Calculated properties

crystal	space group	method	result	observed
caesium hexafluoroplatinate(IV)	P-3m1	DFT (PBE)	theoretical minimum direct band gap 2.659 eV	-
dipotassium hexafluorotitanate	P-3m1	DFT (PBEsol)	lattice parameter along the a axis 5.711 angstrom; c lattice constant 4.641 angstrom; ρ 3.041 g cm⁻³; mean nearest-neighbour distance 2.080 angstrom; shortest Ti–neighbor distance in the first coordination shell 1.873 angstrom; maximum first-shell bond length around titanium 1.873 angstrom	a = 5.71, c = 4.65 Å (trigonal), density 3.012 g/cm³ (trigonal)